DFT results

r2SCANh run on CdCaI4 (C2/m, No. 12), neutral I-on-Ca antisite, 36-site supercell finished: calculated widest gap near the Fermi level = 1.395 eV, calculated gap between filled and empty levels = 1.278 eV, net spin moment of the cell = 3 μB, largest spin moment on one atom = 1.054 μB
HSE06+D3(BJ) run on γ-InSe, B incorporated on the Se sublattice (site 1 of 2), 1 out of 14 finished: calculated widest gap near the Fermi level = 1.248 eV, calculated gap between filled and empty levels = 0.000 eV [measured: undoped InSe (rhombohedral, R3m): band gap = 1.32 eV (indirect)]
HSE06 run on alpha-NbO2 (I41/a) finished: calculated widest gap near the Fermi level = 1.510 eV, calculated gap between filled and empty levels = 1.510 eV [measured: band gap = 0.88 eV]
HSE06 run on alpha-WO3 (P4/nmm, No. 129) finished: calculated widest gap near the Fermi level = 1.688 eV, calculated gap between filled and empty levels = 1.688 eV [measured: WO3 (P21/c): band gap = 2.7 eV (n-type)]
HSE06 run on MoSTe, sheet finished: calculated widest gap near the Fermi level = 1.635 eV, calculated gap between filled and empty levels = 1.635 eV
LDA run on BiCa4Te2Br (I4/mmm, No. 139), I incorporated on the Te sublattice, 1 out of 10 finished: calculated widest gap near the Fermi level = 0.907 eV, calculated gap between filled and empty levels = 0.000 eV
r2SCAN run on RuLa2CaO6 (P2_1/c, No. 14) finished: calculated widest gap near the Fermi level = 1.361 eV, calculated gap between filled and empty levels = 0.502 eV
HSE12 run on FeOBr (P2/c, No. 13) finished: calculated widest gap near the Fermi level = 3.257 eV, calculated gap between filled and empty levels = 3.257 eV, largest spin moment on one atom = 4.079 μB